DFT results

Formula & Space group & Case & Method & Mean atomic volume [Å3/atom] \\
\hline
MnPdO$_2$ & P4/mmm & - & DFT-PBE & 11.3 \\
TaNbSb2 & Imm2 & - & PET-OMAD-S (machine-learned potential) & 20.7 \\
SiAl7 & P4/mmm & - & DFT-PBEsol & 15.9 \\
Ni$_6$Pd$_3$Fe$_2$Mn & Pmm2 & +2.4% (001) biaxial strain & DFT-PBEsol & 12.1 \\